DFT results

Calculations on Hg2CdTeSe2 in Cmc21 with r2SCAN+rVV10 yield a ΔH_f of -0.3 eV atom⁻¹.